crystal	symmetry	theory	result
triclinic Cu2V7S12	#2	r²SCAN	3d-projected electron count per Cu site in the occupied bands 9.6; DOS-weighted average of E − E_F over occupied Cu 3d states -2.39 eV; 3d-projected electron count per V site in the occupied bands 3.7; DOS-weighted average of E − E_F over occupied V 3d states -2.28 eV; 3p-projected electron count per S site in the occupied bands 4.7; DOS-weighted average of E − E_F over occupied S 3p states -3.85 eV
orthorhombic Fe2MnAl	#71	r²SCAN	3d-projected electron count per Fe site in the occupied bands 6.8; DOS-weighted average of E − E_F over occupied Fe 3d states -2.53 eV; 3d-projected electron count per Mn site in the occupied bands 5.7; DOS-weighted average of E − E_F over occupied Mn 3d states -2.77 eV; 3p-projected electron count per Al site in the occupied bands 2.7; DOS-weighted average of E − E_F over occupied Al 3p states -3.60 eV
tetragonal Zr5BN4	#87	r²SCAN	4d-projected electron count per Zr site in the occupied bands 2.5; DOS-weighted average of E − E_F over occupied Zr 4d states -3.95 eV; 2p-projected electron count per B site in the occupied bands 2.5; DOS-weighted average of E − E_F over occupied B 2p states -2.56 eV; 2p-projected electron count per N site in the occupied bands 4.1; DOS-weighted average of E − E_F over occupied N 2p states -4.96 eV
tetragonal KTlCdF4	#107	r²SCAN	3p-projected electron count per K site in the occupied bands 6.0; centre of gravity of the occupied K 3p states with respect to the top of the valence band -11.04 eV; 6s-projected electron count per Tl site in the occupied bands 1.9; centre of gravity of the occupied Tl 6s states with respect to the top of the valence band -2.25 eV; 6p-projected electron count per Tl site in the occupied bands 0.4; centre of gravity of the occupied Tl 6p states with respect to the top of the valence band -2.43 eV
NiPtBi4	P2/m	r2SCAN+rVV10	3d-projected electron count per Ni site in the occupied bands 8.9; DOS-weighted average of E − E_F over occupied Ni 3d states -1.94 eV; 5d-projected electron count per Pt site in the occupied bands 9.0; DOS-weighted average of E − E_F over occupied Pt 5d states -3.40 eV; 6s-projected electron count per Bi site in the occupied bands 1.9; DOS-weighted average of E − E_F over occupied Bi 6s states -10.90 eV
tetragonal SrPd4Bi2	#136	r²SCAN	4d-projected electron count per Pd site in the occupied bands 9.4; DOS-weighted average of E − E_F over occupied Pd 4d states -2.71 eV; 6s-projected electron count per Bi site in the occupied bands 1.7; DOS-weighted average of E − E_F over occupied Bi 6s states -11.39 eV; 6p-projected electron count per Bi site in the occupied bands 3.6; DOS-weighted average of E − E_F over occupied Bi 6p states -3.19 eV
Rb6InP3S14	C2/c	r2SCAN+rVV10	3p-projected electron count per S site in the occupied bands 4.7; centre of gravity of the occupied S 3p states with respect to the top of the valence band -2.35 eV
orthorhombic TiCrGe	#62	r²SCAN	4p-projected electron count per Ge site in the occupied bands 3.3; DOS-weighted average of E − E_F over occupied Ge 4p states -3.30 eV